Crystal & Symmetry & System & Method & Remark & DOS within ~0.2 eV of E$_F$ [states/eV per atom] \\
\hline
Ni3AgAl4 & P4/mmm & (110) surface, 8.1 Å film & r2SCAN+rVV10 & doubtful & 0.490 \\